Within r2SCAN, N solute at the Σ9 (221)[1-10] STGB in bcc Mo (boundary loaded with 1.12 solute atoms per nm²) (remark: this method missed its lab check) is found to have an energy change on moving the solute from its most stable bulk Mo site to the most stable segregation site (negative if bound) of -2.38 eV.